Computed values

1. (102)-oriented GaCu3Te4 surface (space group I-42m, tetragonal): r²SCAN+rVV10 electron work function 5.26 eV
2. (111)-oriented BeMnTi2 surface (space group Fm-3m, cubic), no spin: DFT (r2SCAN) electron work function 3.61 eV
3. (114)-oriented Al2Pd5Y surface (space group I4/mmm, tetragonal): DFT (r2SCAN) electron work function 4.43 eV
4. (010)-oriented Ti2HfN3 surface (space group Immm, orthorhombic): DFT (r2SCAN) electron work function 2.53 eV
5. (10-11)-oriented Sm-type lithium surface: r²SCAN+rVV10 electron work function 3.18 eV [experiment: Li (bcc, Im-3m): work function 2.9 eV (polycrystal, field emission)]
6. (101)-oriented Sn2Hf6O surface (space group P4/mnc, tetragonal): DFT (r2SCAN) electron work function 4.11 eV
7. (10-13)-oriented HfTlTe2 surface (space group P-3m1, trigonal): DFT (r2SCAN) electron work function 3.63 eV
8. (102)-oriented Cu4CaAs3 surface (space group P4/mmm, tetragonal): DFT (r2SCAN) electron work function 4.55 eV